{"compound": "La₃Po₄", "space_group": "I4̄3d, no. 220", "method": "DFT (r2SCAN)", "formation energy [eV atom⁻¹]": -1.5}
{"compound": "Fe₂InO₄", "space_group": "C2/m, no. 12", "method": "DFT (r2SCAN)", "maximum magnetic moment on an individual atom [μ_B]": 3.49, "saturation magnetic polarisation Js [T]": 0.00, "energetic preference for ferromagnetism over the lowest-lying alternative ordering [meV per magnetic atom]": -89}
{"compound": "Fe₂GdH₆", "space_group": "Fm3̄m, no. 225", "system": "element: H", "method": "PET-OMat, harmonic, on a structure that the potential relaxed and DFT didn't", "MLIP-predicted per-axis RMS thermal displacement of H atoms at 298 K [angstrom]": 0.196}
{"compound": "AuCl", "space_group": "I41/amd", "method": "r2SCAN+D4", "net magnetization [μB per atom]": 0.0}